Calculated properties

According to r²SCAN+rVV10, a film of Pd (100) on BaZrO3 (100) (remark: this method failed a lab check: work of separation) has a separation work of 1.49 J/m^2.